Simulation summary

- amorphous InGaZnO<sub>4</sub> (a-InGaZnO<sub>4</sub>), O atom (neighbours Ga at 1.91 Å (which has 4 O), Ga at 2.01 Å (4 O), Zn at 2.07 Å (5 O), In at 2.16 Å (5 O); 2.56 Å from the defect) at an O vacancy holding one H (charge +1; as H on metal; the missing O was bonded to 3 In and 1 Ga; nearest metals Ga at 1.9 Å, In at 2.2 Å, In at 2.4 Å, In at 2.6 Å and Ga at 3.6 Å): r2SCAN ΔSCF (remark: not checked against measurements; a learned potential made the glass; without the cell's charged background, about 0.2 eV higher per unit of positive charge) O 1s core-level binding energy shift relative to the O average in the defect-free film 0.85 eV
- HfO<sub>2</sub>/SiO<sub>2</sub> gate stack on Si(110), O atom (bonded to 1 Si at 1.64 Å and 2 Hf at 2.11 to 2.20 Å; at the SiO2/HfO2 interface nearest the channel's lower face) in a stack: HSE06 ΔSCF (remark: atoms' shifts narrowly missed their lab check; one small model of the interface) O 1s binding energy minus its mean inside the amorphous SiO<sub>2</sub> on the top side of the channel -0.43 eV
- non-crystalline Ga-Zn oxide of metal composition Ga:Zn = 5:1, O atom (neighbours Ga at 1.83 Å (which has 5 O), Ga at 1.90 Å (4 O), Zn at 1.99 Å (4 O); 1.79 Å from the defect) at an O vacancy holding one H (charge -1; as H on metal; the missing O was bonded to 2 Ga and 2 Zn; nearest metals Ga at 1.4 Å, Ga at 1.7 Å, Ga at 2.1 Å, Ga at 3.0 Å and Ga at 3.6 Å): r2SCAN ΔSCF (remark: not checked against measurements; a learned potential made the glass; metals trap two of the electrons, and in HSE06 such forms are almost never as stable as charge +1; without the cell's charged background, about 0.2 eV higher per unit of positive charge) O 1s core-level binding energy shift relative to the O average in the defect-free film -1.13 eV
- non-crystalline In-Zn oxide of metal composition In:Zn = 1:5, O atom (neighbours Zn at 1.93 Å (which has 5 O), Zn at 1.94 Å (3 O), Zn at 2.03 Å (5 O), In at 2.17 Å (6 O); 3.0 Å from the defect) at an O vacancy holding one H (charge -1; as H on metal; the missing O was bonded to 4 Zn; nearest metals Zn at 1.8 Å, Zn at 1.9 Å, Zn at 2.4 Å, Zn at 2.6 Å and Zn at 3.2 Å): r2SCAN ΔSCF (remark: not checked against measurements; a learned potential made the glass; it may ionize in a larger cell; metals trap two of the electrons, and in HSE06 such forms are almost never as stable as charge +1; without the cell's charged background, about 0.2 eV higher per unit of positive charge) O 1s core-level binding energy shift relative to the O average in the defect-free film -0.48 eV
- wurtzite ZnO [#186], Sn incorporated on the Zn sublattice next to Al incorporated on the Zn sublattice, charge +1, atom: O with 1 Al at 1.76 Å, 2 Zn at 2.00 Å and 1 Sn at 2.39 Å, 1.8 Å from the defect: HSE06 ΔSCF on r2SCAN geometries (remark: such values missed their lab check) O 1s core-level shift (CLS) referenced to the ideal bulk crystal 0.05 eV
- cubic Y2O3 [Ia-3], N on O's site, charge -1, atom: O with 4 Y at 2.22 to 2.36 Å, 3.0 Å from the defect: r2SCAN ΔSCF (remark: such values missed their lab check) O 1s core-level shift (CLS) referenced to the ideal bulk crystal -0.39 eV, initial-state contribution to the O 1s core-level shift relative to the perfect crystal -0.36 eV, final-state contribution to the O 1s core-level shift relative to the perfect crystal -0.03 eV
- amorphous SiO<sub>2</sub> with 4.1 OH groups/nm², O atom (in a molecule with no bond to the surface; bonded to H and C; donating an H bond to O) of intact adsorbed hexafluoroacetylacetone (enol), 0.69 nm⁻² coverage: HSE06 ΔSCF on r2SCAN+rVV10 geometries (remark: not checked against measurements; one small patch, and a learned potential made the glass; the surface is metastable, as it has a lower form) core-level O 1s binding-energy shift (relative to O bonded to H and C in gaseous Hhfac) -0.45 eV
- (001)Si/SiO<sub>2</sub> structure (model no. 4), O atom (bonded to 2 Si at 1.63 to 1.64 Å with an angle of 138°; 3.2 Å from the defect's centre; 0.1 Å into the Si from the interface) at a Si dangling bond (backed by three Si, a centre of the Pb family) (charge 0; spin moment 1 μB; 1.3 Å into the Si from the interface) in a stack: HSE06 ΔSCF (remark: atoms' shifts narrowly missed their lab check; one small model of the interface; the mean of any spin-split line; includes this model's interface dipole) ΔBE(O 1s) vs. the interior mean of defect-free amorphous SiO<sub>2</sub> -1.11 eV
- amorphous oxide with a metal composition of In:Ga:Zn = 2:2:1, O atom (of a hydroxyl; neighbours Ga at 2.08 Å (which has 5 O), In at 2.23 Å (6 O), In at 2.33 Å (5 O); H at 0.973 Å; 0.97 Å from the defect) at interstitial H (charge +1; as a hydroxyl; nearest metals Ga at 2.5 Å, In at 2.7 Å, Ga at 2.8 Å, Zn at 2.8 Å and In at 2.9 Å): HSE06 ΔSCF on r2SCAN geometries (remark: a learned potential made the glass; without the cell's charged background, about 0.2 eV higher per unit of positive charge) O 1s core-level binding energy shift relative to the O average in the defect-free film 1.59 eV
- orthorhombic Hf0.5Zr0.5O2(100) on amorphous SiO2, O atom (bonded to 1 Si at 1.70 Å, 1 Zr at 2.06 Å and 1 Hf at 2.20 Å; 2.2 Å from the defect's centre; 0.1 Å into the amorphous SiO2 from the interface) at an O vacancy (charge -2; 0.3 Å into the orthorhombic Hf0.5Zr0.5O2 from the interface) in a stack: PBEsol ΔSCF on HSE06 geometries (remark: atoms' shifts narrowly missed their lab check; one small model of the interface; the alloy is an ordered stand-in; includes this model's interface dipole) core-level O 1s binding-energy shift (relative to the mean line inside the orthorhombic Hf0.5Zr0.5O2 without the defect) -0.45 eV, initial-state part of the O 1s shift (relative to the mean line inside the orthorhombic Hf0.5Zr0.5O2 without the defect) -0.74 eV, O 1s ΔBE, final-state part (ref. mean line inside defect-free o-Hf<sub>0.5</sub>Zr<sub>0.5</sub>O<sub>2</sub>) 0.29 eV
- amorphous Al2O3 between Mo(110) electrodes with 6.2 more O per nm², O atom (bonded to 2 Al at 1.69 to 1.72 Å with an angle of 141°; 2.5 Å from the defect's centre; 2.6 Å into the amorphous Al2O3 from the electrode's outer plane) at a Mo vacancy (0.3 Å outside the electrode's outer plane) in a stack: PBEsol ΔSCF on r2SCAN geometries (remark: atoms' shifts narrowly missed their lab check; one small model of the interface; the stack has a lower, rebuilt form; the shift's zero is unsure by a few tenths of an eV) O 1s core-level shift relative to the mean binding energy 3 to 5.5 Å from the metal in defect-free amorphous Al<sub>2</sub>O<sub>3</sub> -1.67 eV, O 1s ΔBE, initial-state part (ref. mean line 3–5.5 Å from the metal in defect-free a-Al<sub>2</sub>O<sub>3</sub>) -1.46 eV, screening part of the O 1s XPS chemical shift, measured from the mean line position 3–5.5 Å away from the metal in amorphous Al<sub>2</sub>O<sub>3</sub> with the defect absent -0.21 eV
- HfO<sub>2</sub> (monoclinic, (001) orientation) on SiO<sub>2</sub> (amorphous), O atom (bonded to 3 Hf at 2.02 to 2.18 Å; 2.5 Å from the defect's centre; 3.2 Å into the monoclinic HfO2 from the interface) at an O vacancy (charge 0; 1.8 Å into the monoclinic HfO2 from the interface) in a stack: HSE06 ΔSCF (remark: atoms' shifts narrowly missed their lab check; one small model of the interface) O 1s core-level shift (CLS) referenced to the mean binding energy within the m-HfO<sub>2</sub> in the absence of the defect -0.12 eV
- amorphous oxide with a metal composition of In:Ga:Zn = 2:1:1, O atom (neighbours Zn at 1.82 Å (which has 3 O), In at 2.11 Å (6 O), In at 2.21 Å (5 O), In at 2.36 Å (5 O); 2.58 Å from the defect) at an O vacancy holding two H (charge 0; as two H on metals; the missing O was bonded to 3 In and 1 Zn; nearest metals In at 2.0 Å, In at 2.2 Å, In at 2.3 Å, Zn at 3.1 Å and Ga at 3.6 Å): HSE06 ΔSCF on r2SCAN geometries (remark: not checked against measurements; a learned potential made the glass) O 1s core-level binding energy shift relative to the O average in the defect-free film 0.34 eV
- monoclinic HfO<sub>2</sub>, H interstitial next to a Hf vacancy, charge -3, atom: O with 3 Hf at 2.03 to 2.15 Å, 2.4 Å from the defect: r2SCAN ΔSCF (remark: such values missed their lab check) oxygen 1s core-electron binding energy minus its value at the same site in the defect-free lattice -1.37 eV, O 1s binding energy minus its site-averaged value in the defect-free lattice -1.13 eV, initial-state O 1s binding-energy shift with respect to the corresponding site in the pristine crystal -1.36 eV, core-hole screening component of the oxygen 1s XPS chemical shift vs. the same crystallographic site in the defect-free crystal -0.01 eV
- bare Rh(111) slab, O atom (in O2; bonded to O, and to Rh of the surface) of reacted O3 (split into O (on Rh) and O2 (on Rh)), 1.01 nm⁻² coverage: PBEsol ΔSCF on r2SCAN+rVV10 geometries (remark: not checked against measurements; other products may be lower) core-level O 1s binding-energy shift (relative to O bonded to 2 O in gaseous O3, after adding the adsorbate-free surface's work function) -11.19 eV
- amorphous Ga-Zn oxide (Ga:Zn = 1:5), O atom (neighbours Ga at 1.89 Å (which has 4 O), Zn at 1.89 Å (3 O), Zn at 2.01 Å (4 O), Zn at 2.06 Å (4 O)), defect-free, quenched sample 2: r2SCAN ΔSCF (remark: not checked against measurements; a learned potential made the glass) O 1s core-level binding energy shift relative to the O average in the defect-free film 0.69 eV
- monoclinic ZrO2 [P21/c], As on Zr's site, charge +1, atom: O with 1 As at 1.87 Å and 2 Zr at 2.11 Å, 1.9 Å from the defect: HSE06 ΔSCF on r2SCAN geometries (remark: such values missed their lab check) oxygen 1s core-electron binding energy minus its value at the same site in the defect-free lattice 0.88 eV, O 1s binding energy minus its site-averaged value in the defect-free lattice 0.63 eV
- amorphous In-Ga-Zn oxide (In:Ga:Zn = 2:3:1), O atom (neighbours Ga at 1.94 Å (which has 6 O), Ga at 1.97 Å (5 O), In at 2.06 Å (5 O); 2.81 Å from the defect) at an O vacancy (charge 0; the missing O was bonded to 2 In and 1 Ga; nearest metals In at 2.2 Å, In at 2.3 Å, Ga at 2.9 Å, In at 3.0 Å and Zn at 3.4 Å): r2SCAN ΔSCF (remark: not checked against measurements; a learned potential made the glass; it may ionize in a larger cell) O 1s core-level binding energy shift relative to the O average in the defect-free film -0.54 eV
- non-crystalline In-Zn oxide of metal composition In:Zn = 1:2, O atom (neighbours Zn at 2.00 Å (which has 4 O), In at 2.05 Å (5 O), In at 2.10 Å (5 O); 2.54 Å from the defect) at an O vacancy holding one H (charge +1; as H on metal; the missing O was bonded to 2 In and 2 Zn; nearest metals Zn at 2.0 Å, Zn at 2.1 Å, In at 2.1 Å, In at 2.4 Å and Zn at 3.4 Å): r2SCAN ΔSCF (remark: not checked against measurements; a learned potential made the glass; without the cell's charged background, about 0.2 eV higher per unit of positive charge) O 1s core-level binding energy shift relative to the O average in the defect-free film 0.00 eV
- amorphous In-Ga-Zn oxide (In:Ga:Zn = 5:1:3), hydroxyl's O at interstitial H (charge +1): LAK ΔSCF on r2SCAN geometries (remark: a learned potential made the glass; without the cell's charged background, about 0.2 eV higher per unit of positive charge; some sites aren't minima in HSE06; some sites include a lasting rearrangement of the glass) mean O 1s core-level binding-energy shift over 16 sites (relative to the O mean in the defect-free film) 1.55 eV, O 1s BE shift vs. the defect-free film's O mean (lowest of 16 sites) 0.81 eV, highest of 16 site-resolved oxygen 1s binding-energy shifts, with the oxygen mean in the defect-free film taken as zero 2.19 eV, site-averaged oxygen 1s core-electron binding energy shift (ΔCEBE) for the 6 sites bonded to 2 indium and 1 zinc atoms, relative to the oxygen mean in the defect-free film 1.56 eV, O 1s core-level shift (CLS) averaged over the 5 sites with 3 In as bonded neighbours and referenced to the mean O binding energy in the defect-free film 1.53 eV
- sandwich of non-crystalline HfO<sub>2</sub> between TiN(001) slabs (oxygen content raised by 5.2 atoms per nm²), O atom (bonded to 3 Hf at 1.99 to 2.15 Å; 4.1 Å into the amorphous HfO2 from the electrode's outer plane) in a stack: PBEsol ΔSCF on r2SCAN geometries (remark: atoms' shifts narrowly missed their lab check; one small model of the interface; the stack has a lower, rebuilt form; the shift's zero is unsure by a few tenths of an eV) ΔBE(O 1s) vs. the mean in amorphous HfO<sub>2</sub> at 3–5.5 Å from the metal -0.41 eV, initial-state contribution to the O 1s core-level shift relative to the mean line in the amorphous HfO<sub>2</sub> at 3 to 5.5 Å from the metal -0.42 eV, final-state (relaxation) component of the O 1s chemical shift referenced to the mean peak position in amorphous HfO<sub>2</sub> at 3 to 5.5 Å from the metal 0.01 eV
- Al<sub>2</sub>O<sub>3</sub>/SiO<sub>2</sub> gate stack on Si(001), O atom (bonded to 3 Al at 1.76 to 1.98 Å; 4.8 Å into the amorphous Al2O3 from the SiO2/Al2O3 interface nearest the channel's lower face) in a stack: HSE06 ΔSCF (remark: atoms' shifts narrowly missed their lab check; one small model of the interface; includes this model's interface dipole) O 1s binding energy minus its mean inside the amorphous SiO<sub>2</sub> on the top side of the channel -0.08 eV
- amorphous oxide with a metal composition of In:Ga:Zn = 3:2:1, O atom (of those within 4 Å) whose 1s level changes most at an O vacancy holding one H (charge -1; with two electrons trapped on metals): LAK ΔSCF on r2SCAN geometries (remark: not checked against measurements; a learned potential made the glass; without the cell's charged background, about 0.2 eV higher per unit of positive charge; most sites may ionize in a larger cell; some sites include a lasting rearrangement of the glass; most sites are probably less stable than at charge +1) mean O 1s core-level binding-energy shift over 6 sites (relative to the O mean in the defect-free film) -0.46 eV, O 1s BE shift vs. the defect-free film's O mean (lowest of 6 sites) -0.79 eV, highest of 6 site-resolved oxygen 1s binding-energy shifts, with the oxygen mean in the defect-free film taken as zero 0.15 eV
- amorphous In-Ga-Zn oxide (In:Ga:Zn = 3:1:2), O atom (neighbours Zn at 1.86 Å (which has 4 O), Zn at 1.90 Å (4 O), In at 2.07 Å (5 O); 3.94 Å from the defect) at an O vacancy holding two H (charge 0; as two H on metals; the missing O was bonded to 1 In, 1 Ga and 2 Zn; nearest metals Zn at 1.9 Å, Ga at 1.9 Å, Zn at 2.2 Å, In at 2.8 Å and Ga at 3.4 Å): HSE06 ΔSCF on r2SCAN geometries (remark: not checked against measurements; a learned potential made the glass) O 1s core-level binding energy shift relative to the O average in the defect-free film -0.61 eV